Computed values

1. dissociation of adsorbed CH2CCHCC to adsorbed CHCCHCC and H on Sc/Si-terminated ScSi(010) (unit cell with c < a < b): RPBE//rev-vdW-DF2 (remark: not checked against measurements) energy of reaction with all species adsorbed separately 0.18 eV
2. amorphous Al2O3 on amorphous InGaZnO4, O atom (bonded to 1 C at 1.39 Å, 1 Al at 1.99 Å and 1 Ga at 2.18 Å; bonded to the added C; 0.2 Å into the amorphous InGaZnO4 from the interface) at C on O's site with added H (charge +3; 0.3 Å into the amorphous InGaZnO4 from the interface) in a stack: PBEsol ΔSCF on HSE06 geometries (remark: atoms' shifts narrowly missed their lab check; one small model of the interface; includes a wider rearrangement of the stack; atoms move off their sites; a lower structure may be missing) O 1s binding energy shift with respect to the same atom without the defect 1.33 eV, O 1s initial-state shift referenced to the same atom without the defect 1.46 eV, core-hole screening contribution to the O 1s shift with respect to the same atom in the absence of the defect -0.13 eV